rSCAN predicts that SiGe$_3$ [P-4m2] (remark: doubtful: it includes the strain energy of another functional's geometry) has a mixing energy relative to Si and Ge in the Fd-3m structure of 13.85 meV atom⁻¹.